Simulation summary

| crystal | space group | method | result |
|---|---|---|---|
| Sc2Fe3Cu | #194 | DFT (r2SCAN) | imaginary dielectric function ε_2 (interband only) at 0.5 eV 81; imaginary dielectric function ε_2 (interband only) at 0.75 eV 65; imaginary dielectric function ε_2 (interband only) at 1 eV 42; imaginary dielectric function ε_2 (interband only) at 1.25 eV 30; imaginary dielectric function ε_2 (interband only) at 1.5 eV 25; imaginary dielectric function ε_2 (interband only) at 2 eV 18 |
| La3PSe2 | #15 | r²SCAN+rVV10 | imaginary dielectric function ε_2 (interband only) at 0.5 eV 14; imaginary dielectric function ε_2 (interband only) at 0.75 eV 2.8; imaginary dielectric function ε_2 (interband only) at 1 eV 1.3; imaginary dielectric function ε_2 (interband only) at 1.25 eV 0.86; imaginary dielectric function ε_2 (interband only) at 1.5 eV 0.72; imaginary dielectric function ε_2 (interband only) at 2 eV 1.2 |
| TmNiGe3 | #65 | DFT (r2SCAN) | imaginary dielectric function ε_2 (interband only) at 3 eV 16; imaginary dielectric function ε_2 (interband only) at 5 eV 11 |
| V3CrMn4 | #123 | DFT (r2SCAN) | imaginary dielectric function ε_2 (interband only) at 3 eV 21; imaginary dielectric function ε_2 (interband only) at 5 eV 9.8 |
| Cu2Se3S | Pm | DFT (r2SCAN) | imaginary dielectric function ε_2 (interband only) at 3 eV 9.8; imaginary dielectric function ε_2 (interband only) at 5 eV 6.6 |
| Ca2Rh3PtSi4 | P-4m2 | DFT (r2SCAN) | imaginary dielectric function ε_2 (interband only) at 0.5 eV 88; imaginary dielectric function ε_2 (interband only) at 0.75 eV 66; imaginary dielectric function ε_2 (interband only) at 1 eV 42; imaginary dielectric function ε_2 (interband only) at 1.25 eV 31; imaginary dielectric function ε_2 (interband only) at 1.5 eV 21; imaginary dielectric function ε_2 (interband only) at 2 eV 9.7 |
| YCo3Ga2 | P6/mmm | DFT (r2SCAN) | imaginary dielectric function ε_2 (interband only) at 0.5 eV 92; imaginary dielectric function ε_2 (interband only) at 0.75 eV 52; imaginary dielectric function ε_2 (interband only) at 1 eV 41; imaginary dielectric function ε_2 (interband only) at 1.25 eV 30; imaginary dielectric function ε_2 (interband only) at 1.5 eV 28; imaginary dielectric function ε_2 (interband only) at 2 eV 20 |
| Pd3Cu12Au | #123 | DFT (r2SCAN) | imaginary dielectric function ε_2 (interband only) at 0.5 eV 34; imaginary dielectric function ε_2 (interband only) at 0.75 eV 32; imaginary dielectric function ε_2 (interband only) at 1 eV 33; imaginary dielectric function ε_2 (interband only) at 1.25 eV 24; imaginary dielectric function ε_2 (interband only) at 1.5 eV 20; imaginary dielectric function ε_2 (interband only) at 2 eV 14 |
| Y2ZnAl3 | #194 | DFT (r2SCAN) | imaginary dielectric function ε_2 (interband only) at 3 eV 17; imaginary dielectric function ε_2 (interband only) at 5 eV 8.2 |
| Ca4Te3 | #166 | r²SCAN+rVV10 | imaginary dielectric function ε_2 (interband only) at 0.5 eV 20; imaginary dielectric function ε_2 (interband only) at 0.75 eV 5.0; imaginary dielectric function ε_2 (interband only) at 1 eV 2.7; imaginary dielectric function ε_2 (interband only) at 1.25 eV 1.8; imaginary dielectric function ε_2 (interband only) at 1.5 eV 1.9; imaginary dielectric function ε_2 (interband only) at 2 eV 2.7 |
| Sr3Au4Al4 | #71 | DFT (r2SCAN) | imaginary dielectric function ε_2 (interband only) at 3 eV 12; imaginary dielectric function ε_2 (interband only) at 5 eV 5.1 |
| ZrZn2Al5 | #139 | DFT (r2SCAN) | imaginary dielectric function ε_2 (interband only) at 3 eV 24; imaginary dielectric function ε_2 (interband only) at 5 eV 5.9 |
| TaNb14Sn | #123 | DFT (r2SCAN) | imaginary dielectric function ε_2 (interband only) at 0.5 eV 104; imaginary dielectric function ε_2 (interband only) at 0.75 eV 70; imaginary dielectric function ε_2 (interband only) at 1 eV 53; imaginary dielectric function ε_2 (interband only) at 1.25 eV 38; imaginary dielectric function ε_2 (interband only) at 1.5 eV 29; imaginary dielectric function ε_2 (interband only) at 2 eV 19 |
| Ta3AlN | #63 | DFT (r2SCAN) | imaginary dielectric function ε_2 (interband only) at 3 eV 16; imaginary dielectric function ε_2 (interband only) at 5 eV 8.9 |
| Ta2VRh9 | #123 | DFT (r2SCAN) | imaginary dielectric function ε_2 (interband only) at 0.5 eV 24; imaginary dielectric function ε_2 (interband only) at 0.75 eV 32; imaginary dielectric function ε_2 (interband only) at 1 eV 56; imaginary dielectric function ε_2 (interband only) at 1.25 eV 47; imaginary dielectric function ε_2 (interband only) at 1.5 eV 50; imaginary dielectric function ε_2 (interband only) at 2 eV 46 |
| Ca2MgNi2 | #71 | DFT (r2SCAN) | imaginary dielectric function ε_2 (interband only) at 0.5 eV 26; imaginary dielectric function ε_2 (interband only) at 0.75 eV 39; imaginary dielectric function ε_2 (interband only) at 1 eV 25; imaginary dielectric function ε_2 (interband only) at 1.25 eV 22; imaginary dielectric function ε_2 (interband only) at 1.5 eV 20; imaginary dielectric function ε_2 (interband only) at 2 eV 17 |